Au4Zn3 [I4/mmm] / DFT (r2SCAN) / reflectance (λ = 450 nm): 68 % / reflectance (λ = 550 nm): 77 % / reflectance (λ = 633 nm): 85 % / reflectance (λ = 650 nm): 86 %
La$_{2}$YAg$_{6}$ [P6/mmm] / DFT (r2SCAN) / imaginary dielectric function ε$_{2}$ (interband only) at 3 eV: 6.4 / imaginary dielectric function ε$_{2}$ (interband only) at 5 eV: 5.8
Zr$_{4}$Pd$_{3}$Au [Pm] / DFT (r2SCAN) / elastic constant C$_{11}$: 206 GPa / elastic constant C$_{12}$: 135 GPa / elastic constant C$_{13}$: 124 GPa / elastic constant C$_{22}$: 208 GPa / elastic constant C$_{23}$: 125 GPa / elastic constant C$_{33}$: 147 GPa
perovskite CdVO$_{3}$ / hybrid DFT (HSE06) / calculated bandgap: 1.88 eV
Mn$_{3}$Pd$_{12}$In [P4/mmm] / DFT (r2SCAN) / shortest Mn–Pd bond length: 2.75 Å / nearest-neighbour spacing d(Pd–Pd): 2.75 Å / shortest Pd–In bond length: 2.77 Å
GaCrTi$_{3}$Se$_{8}$ [R3m] / DFT (r2SCAN) / mean atoms-in-molecules (AIM) charge on Ga: 1.09 e / mean atoms-in-molecules (AIM) charge on Cr: 1.26 e / mean atoms-in-molecules (AIM) charge on Ti: 1.64 e / mean atoms-in-molecules (AIM) charge on Se: -0.91 e
RhSnSbO$_{6}$ [P4$_{2}$nm] / r²SCAN + SOC / SOC-induced valence-band spin splitting: 9 meV / valence-band spin-splitting constant: 0.08 eV Å / SOC-induced conduction-band spin splitting: 0.00 meV
Pt3Bi2Sb [Cmcm] / DFT (r2SCAN) / volume-normalized absorption cross section of a small nanosphere in water (400–700 nm): 18 μm²/μm³ / volume-normalized absorption cross section of a small nanosphere in water (700–1350 nm): 3.0 μm²/μm³
Cr$_{3}$Rh$_{4}$ [C2/m] / DFT (r2SCAN) / magnetic moment per atom: 0.29 Bohr magnetons per atom
AuIn [Pnma] / DFT (r2SCAN) / real part of the dielectric function at 633 nm: -27 / imaginary part of the dielectric function at 633 nm: 22
BiSc(BO$_{3}$)$_{2}$ [R-3] / r²SCAN shifted to the HSE06 gap / photon energy at which the direct absorption coefficient reaches 1 μm⁻¹: 5.31 eV / calculated absorption threshold measured from the band-gap energy: 0.18 eV / photon energy at which the direct absorption coefficient reaches 10 μm⁻¹: 5.43 eV / direct contribution to the absorption coefficient at 589 nm: 0.00 per μm / theoretical maximum power conversion efficiency of a 0.5 μm thick solar cell from direct absorption: 0.0 %
Mg$_{2}$Cd$_{2}$O$_{3}$(OH)$_{2}$ [P-3m1] / r²SCAN+rVV10 / average electron effective mass: 0.37 m_0